DFT results

HISS predicts that Sc₅PS₄(010) (Immm) (10.3 Å film) has a density of states N(E) averaged over approximately EF ± 0.2 eV of 0.498 states/eV per atom.

SOGGA gives Sn3SiGe (Imma) an atomic volume of 28.6 Å^3/atom.

DFT (PBEsol) gives the neutral La vacancy in CsCl-type InLa (32-atom cell) a density of states N(E) averaged over approximately EF ± 0.4 eV of 0.799 states/eV per atom.

DFT (r2SCAN) gives a Ba atom occupying a K lattice site (next to 3 As, 6 K and 1 P) in ZnK₄AsP (R3m) (1 in 16) an a of 5.691 angstrom, a c lattice constant of 26.43 angstrom, an average bond length at the dopant site (10 nearest neighbors) of 3.729 angstrom and a volumetric strain based on volume per atom of 0.029 %.

DFT (PBEsol) gives the (100) surface of MgLaPt (P4/nmm) (6.3 Å film) a specific surface energy of 1.07 J/m².

EV93 predicts that intermetallic Sc₂CoAl₃ (P6₃/mmc) has a density of states N(E) averaged over approximately EF ± 0.4 eV of 0.716 states/eV per atom.

HLE16 gives the (010) facet of radium magnesium sulfide RaMg₂S₃ (Immm) (5.2 Å film) an electron affinity (EA) of 2.41 eV.

hybrid DFT (HSE06) gives Cd substituting for Ca (16-fold site) in Ca3PdZn8 (C2/m) (1 in 9) a density of states N(E) averaged over approximately EF ± 0.4 eV of 0.332 states/eV per atom.

optB88-vdW gives BaAsF (Cmcm) a calculated bandgap energy of 0.00 eV.

OFR2 predicts that intermetallic Zr₄Zn₆Al₃Sn₃ (Fmmm) (remark: doubtful: it includes the strain energy of another functional's geometry) has a formation energy of -0.38 eV/atom.

DFT (r2SCAN) predicts that a neutral O vacancy in Ba2CuO2F2 (I4/mmm) (35-atom cell, from the pure elements) has a defect formation enthalpy ΔHf of 2.75 eV.

DFT (r2SCAN) predicts that the (100) facet of magnesium zinc telluride MgZn₂Te₃ (I4̄m2) (6.5 Å film) has an ionization energy of 5.56 eV.

hybrid DFT (HSE06) predicts that the (110) surface of RuWO5 (Amm2) (4.0 Å film) (remark: doubtful: the gap is so narrow that the bands may be crossed or inverted) has a calculated bandgap energy of 0.05 eV.

r²SCAN+rVV10 gives a P atom occupying a Pb lattice site in tetragonal perovskite TiPbO₃ (1 in 8) (remark: doubtful: it includes the strain energy of another functional's geometry) an energy of substitution of 1.54 eV.

MACE-MPA-0 (machine-learned potential) predicts that HgZn₂CdS₃Se (P1) has a formation energy of -0.56 eV/atom.

DFT (PBEsol) predicts that the neutral Zr vacancy (site 3 of 3) in Zr₅C₃Sn₂ (P1̄) (30-atom cell, from the pure elements) has a defect formation enthalpy ΔHf of 5.36 eV.

HSE06+D3 predicts that a sheet of AlPS₄ (C2/m) (2 layers) has a cleavage energy of 0.22 J/m².

DFT (PBEsol) gives Zn₂AgBO₄ (I4̄2m) a harmonic average of the effective mass of holes over crystal directions of 1.420 m_0, a Voigt–Reuss–Hill shear modulus of 45.25 GPa, a modulus of elasticity (Hill average) of 124.2 GPa, a stiffness matrix element C11 of 234.3 GPa and a stiffness matrix element C12 of 161.4 GPa.

DFT (LDA) predicts that perovskite SnCdO₃(100) (11.2 Å film) has an electron affinity (EA) of 5.84 eV.

optB88-vdW predicts that the (100) facet of niobium oxide NbO₂ (P1̄) (8.3 Å film) has a WF of 4.33 eV.

hybrid DFT (HSE06) gives Y substituting for Ca in CaB2H8 (P42/m) (1 in 4) (remark: doubtful: two programs disagree under PBEsol) an a of 6.914 angstrom and a volumetric strain based on volume per atom of 0.166 %.

DFT (PBEsol) gives the gold silver germanide Au₆Ag₂Ge (Cmmm) a calculated bandgap energy of 0.00 eV.

DFT (PBEsol) predicts that the (100) facet of mercury zinc telluride HgZn₂Te₃ (I4̄m2) (8.8 Å film) has an electron affinity (EA) of 3.78 eV.

DFT (PBEsol) gives MgY6Ru5 (C2/m) a density of states N(E) averaged over approximately EF ± 0.4 eV of 0.636 states/eV per atom.